DFT results

DFT-r2SCAN gives a self-supporting film (orientation (0001), thickness 0.22 nm) of niobium disilicide (No. 180) (1 atomic layer, in a competing spin state with moments of up to 1.39 μB that sum to 1.35 μB) (remark: magnetic here, unlike the bulk, perhaps spuriously) an energy per 3-atom cell above the magnetic state with local moments of up to 1.24 μB totaling 1.2 μB of 0.002 eV. r2SCAN+rVV10//rev-vdW-DF2 predicts that the CCHCH2CHCCH2CH2CO + O → CCHCH2CHCCHCH2CO + OH reaction with all species adsorbed on Ir(111) (remark: not checked against measurements) has a reaction energy relative to isolated adsorbed species, without coadsorbate interactions of 0.13 eV.